[HSE06 hybrid DFT] diamond-cubic Ge in Fd-3m, Bi on Ge's site next to C on Ge's site, at the measured lattice, charge 0, spin 1/2, about C3v symmetry, nucleus: Ge with 4 Ge at 2.45 Å, 10.5 Å from the atom with the most spin, mean of 3 alike (remark: the isotropic part lacks core polarization): a_iso(⁷³Ge) = -6.51 MHz, b(⁷³Ge) (hyperfine tensor with A∥ = a + 2b) = -0.26 MHz